First-principles data

## Ca2IrCuN2 (space group Pmmm, orthorhombic)
DFT-r2SCAN results
lattice parameter along the a axis: 3.693 Å
b-axis lattice constant: 3.706 Å
lattice parameter c: 6.983 Å
mass per unit volume: 6.324 g/cm³
nearest-neighbor distance averaged over all atoms: 2.070 Å

## LaGa3Al (space group I4mm)
WC results
DOS near E_F (about ±0.2 eV): 0.374 states/eV per atom